DFT results

Calculations on In$_{2}$NP (space group R3m, rhombohedral) with BLYP yield a density of states within about 0.2 eV of the Fermi level of 0.115 states/eV per atom.

Calculations on NbC (space group P$\bar{6}$m2, hexagonal) (same cell size and shape as NbN) with optB88-vdW yield a density of states within about 0.2 eV of the Fermi level of 0.735 states/eV per atom and a mean Fermi velocity of 4.062 10⁵ m/s.